compound & symmetry & theory & superconducting critical temperature Tc from the isotropic Eliashberg equations [K] \\
\hline
Ga6AgBa & P4/mmm, tetragonal & isotropic Eliashberg theory in r2SCAN & 1.3 \\